Computed values

formula  symmetry  method  bulk modulus [GPa]  measured
Cu2InScO4  P2/m  MACE-MPA-0 (machine-learned potential)  120  -
InVO3  Pnma  PET-OMat-S (machine-learned potential)  175  -
GaAlAsSb  P3m1  PET-OMAD-S (machine-learned potential)  55  -
rutile NbO2  P42/mnm  MACE-MPA-0 (machine-learned potential)  230  NbO2 (I41/a): bulk modulus = 235 GPa
In2Ga4PAs5  Pm  PET-MAD-S 1.6 (machine-learned potential)  61  -
SnSi5Ge6  C2  SevenNet-l3i5 (machine-learned potential)  71  -
ZrMoN2  P4/mmm  MACE-MPA-0 (machine-learned potential)  283  -
Cd3Zn3C2Te2  Cmm2  PET-OMAD-S (machine-learned potential)  70  -